Calculated properties

## gas-phase dissociative ionization e⁻ + TaMeCl → TaMe + Cl⁺ + 2 e⁻
ωB97M-V//ωB97X-D3(BJ) results
remark: not checked against measurements; a ground state's spin is unsure
0 K thermochemical threshold energy: 17.67 eV

## SbCl⁻ formation by electron attachment to gas-phase SbOCl with loss of a neutral oxygen atom
r²SCAN-D4//ωB97X-D3(BJ) results
remark: not checked against measurements
0 K thermochemical threshold energy: 3.06 eV

## the gas-phase ion-pair formation e⁻ + PbO2 → PbO⁺ + O⁻ + e⁻
PBE0-D3(BJ)//ωB97X-D3(BJ) results
remark: not checked against measurements
0 K thermochemical threshold energy: 9.25 eV

## gas-phase ion-pair formation e⁻ + Zr(MeCp) → Zr⁺ + MeCp⁻ + e⁻
r²SCAN-D4//ωB97X-D3(BJ) results
remark: not checked against measurements; a ground state's spin is unsure; an atom's spin-orbit lowering may be too small
0 K thermochemical threshold energy: 9.05 eV